Simulation summary

According to r²SCAN+rVV10, monoclinic thallium gold protactinium telluride TlAuPaTe4 (P2_1/m) has a 5f orbital population per Pa atom (occupied states) of 1.8, a band center ε_5f − EF of occupied Pa states of -1.50 eV, a 5s orbital population per Te atom (occupied states) of 1.7, a band center ε_5s − EF of occupied Te states of -11.46 eV, a 5p orbital population per Te atom (occupied states) of 4.2 and a band center ε_5p − EF of occupied Te states of -2.98 eV.
At the r²SCAN+rVV10 level, monoclinic C13H9ClN2O2 (P2_1) shows a principal component of the electric field gradient at the chlorine site of 34.3 ×10²¹ V/m², an EFG asymmetry parameter η at the Cl site of 0.12, an absolute value of eQV_zz/h at the chlorine nucleus of 67.7 MHz and a highest-frequency Cl NQR line of 34.0 MHz.
At the r²SCAN level, tetragonal intermetallic Cr3Pd12Zn (P4/mmm) shows a 3d orbital population per Cr atom (occupied states) of 4.8, a band center ε_3d − EF of occupied Cr states of -1.85 eV, a 4d orbital population per Pd atom (occupied states) of 9.3, a band center ε_4d − EF of occupied Pd states of -2.77 eV, a 3d orbital population per Zn atom (occupied states) of 10 and a band center ε_3d − EF of occupied Zn states of -6.99 eV.
According to r²SCAN, monoclinic intermetallic CuAgAu (C2/m) has a volume per atom of 15 Å3/atom.
According to r²SCAN, cubic intermetallic SrPdAg4 (F-43m) has an interband ε2 at 0.5 eV of 1.6, an interband ε2 at 0.75 eV of 23, an interband ε2 at 1 eV of 88, an interband ε2 at 1.25 eV of 37, an interband ε2 at 1.5 eV of 17 and an interband ε2 at 2 eV of 9.4.
At the r²SCAN level, HfNbMoAl (F-43m) shows an electronic DOS at the Fermi energy of 0.10 per eV per atom.
At the r²SCAN+SOC level, monoclinic Na2O8Si3Zn (P2_1) shows a VB spin splitting of 0.00 meV and a SOC-induced conduction-band spin splitting of 0.00 meV.
At the r²SCAN+U level, tetragonal lead cobalt vanadium oxide PbCo2V2O8 (I4_1cd) shows a magnitude of the spin contribution to the cobalt magnetic moment in the presence of SOC of 2.58 Bohr magnetons.
At the r²SCAN+U+rVV10 level, Na2LiVBr6 (R3) shows a mean Bader effective charge QB of Na of 0.87 e, a mean Bader effective charge QB of Li of 0.92 e, a mean Bader effective charge QB of V of 1.66 e and a mean Bader effective charge QB of Br of -0.72 e.
At the r²SCAN level, tetragonal calcium iridium palladium germanide CaIrPdGe2 (I-4m2) shows a 4p orbital population per Ge atom (occupied states) of 3.1 and a band center ε_4p − EF of occupied Ge states of -3.94 eV.
At the r²SCAN shifted to the HSE06 gap level, wurtzite MgS (P63mc) shows a direct-transition absorption onset at α = 1 × 10⁴ cm⁻¹ of 4.62 eV, a theoretical absorption onset relative to the band gap of 0.09 eV, a direct-transition absorption onset at α = 10 × 10⁴ cm⁻¹ of 5.61 eV, an α_dir(589 nm) of 0.00 per μm and a photovoltaic efficiency limit of a 0.5 μm film from direct optical transitions of 0.0 %.
According to r²SCAN+U, monoclinic silver palladium chromium oxide Ag2PdCr2O6 (C2/m) has a modulus of rigidity (G) of 30.1 GPa, a Young's modulus E of 83.6 GPa, a Poisson ratio (ν) of 0.39, a crystallographic density Dx of 6.04 g/cm³, a bulk modulus B of 121 GPa and a Ranganathan–Ostoja-Starzewski anisotropy index of 16.